Computed values

compound, functional, remark, reaction energy (each species adsorbed separately) [eV]
reaction AlH(N(CH3)2)2* → Al(N(CH3)2)2* + H* on Al/Sc-terminated Al3Sc(111), rev-vdW-DF2, this method puts whole depositions too far uphill, -0.11